Computed values

CdHfMoO6 (P312) was studied in DFT-PBE, where its E_f equals -2.20 eV atom⁻¹. TiSiO4 (titanium orthosilicate) (No. 187) was studied in DFT-PBE, where its E_f equals -2.92 eV atom⁻¹. Within MACE-MPA-0 (machine-learned potential), AlBN2 (No. 38) (remark: doubtful: it includes the strain energy of another functional's geometry) is found to have an E_f of -0.82 eV atom⁻¹. Within DFT-PBEsol, WNbSi4 (P4/mmm) is found to have an E_f of -0.51 eV atom⁻¹. InGa2Sb2As (No. 44) was studied in PBE+D3(BJ) (remark: doubtful: it includes the strain energy of another functional's geometry), where its E_f equals -0.12 eV atom⁻¹. BaSrHf2O6 (Amm2) was studied in DFT-PBE (remark: doubtful), where its E_f equals -3.39 eV atom⁻¹. Within DFT-PBEsol, antiperovskite Ti3InC (No. 221) is found to have an E_f of -0.63 eV atom⁻¹. Ca2SnPI3 (No. 123) was studied in DFT-PBEsol, where its E_f equals -1.14 eV atom⁻¹.